Computed values

With r2SCAN+rVV10, we obtain for Mn2Sc2Se5 (#160) (remark: the magnetic order is undecided) a maximum local magnetic moment of 4.36 μ_B, a magnetization of 0.07 T and a min(E_non-FM) − EFM of -69 meV per magnetic atom.